DFT results

We ran rev-vdW-DF2 on the reaction cyclo[CH2CHCHCHCHCH]* → C6H6* + H* on Si-terminated Mo5Si3(110) (remark: this method missed its lab check) and found that its Ea from the adsorbed reactant is 0.85 eV.
We ran r²SCAN+rVV10//rev-vdW-DF2 on EtCp* → cyclo[C(CH2CH3)CCHCHCH]* + H* on Ru(10-15) (remark: the same calculation in rev-vdW-DF2 missed its lab check) and found that its Ea from the adsorbed reactant is 0.42 eV.
We ran rev-vdW-DF2 on dissociation of adsorbed CH3C(CH)CH into CH3C(C)CH* and H* on Si-terminated Mo3Si(110) (remark: this method missed its lab check) and found that its Ea from the adsorbed reactant is 0.72 eV.
When dissociation of adsorbed CH2NH into CH2N* and H* on Si-terminated NbSi2(10-12) is calculated with r²SCAN+rVV10//rev-vdW-DF2 (remark: the same calculation in rev-vdW-DF2 missed its lab check; the surface itself rearranges), the Ea from the adsorbed reactant is 0.98 eV and the Ea,app (from the gas-phase reactant) is -1.11 eV.
When the breakup of surface-bound SiI2OC(CH3)(CHC(CH3)(O)) into surface-bound acac and SiI2 fragments on the PtSi(011) slab terminated by silicon (bulk cell edges b < a < c) (acac: acetylacetonate) is calculated with r²SCAN+rVV10//rev-vdW-DF2 (remark: the same calculation in rev-vdW-DF2 missed its lab check; a much lower path may exist), the Ea from the adsorbed reactant is 1.92 eV.
When dissociation of adsorbed CH3C(CH2)(CH3)N into CH3C(CH2)CH3* and N* on Al-terminated Al3Ta(110) is calculated with optB88-vdW//rev-vdW-DF2 (remark: the same calculation in rev-vdW-DF2 missed its lab check), the Ea from the adsorbed reactant is 0.69 eV.
When the reaction Mo(cyclo[CCHCHCHCH])CpCl2* → MoCpCl2* + cyclo[CCHCHCHCH]* on Mo(110) is calculated with RPBE//rev-vdW-DF2, the Ea from the adsorbed reactant is 0.96 eV.
We ran r²SCAN+rVV10//rev-vdW-DF2 on dissociation of adsorbed CH3CH2C into CH3CHC* and H* on Al-terminated Al3Ti(110) (remark: the same calculation in rev-vdW-DF2 missed its lab check) and found that its Ea from the adsorbed reactant is 0.57 eV.